r2SCAN+U with the gap of HSE06, with independent particles run on Ba1 O9 V4 [P4/n] finished: thin-film extinction coefficient (k) at λ = 193 nm = 0.14, film refractive index at 193 nm = 2.56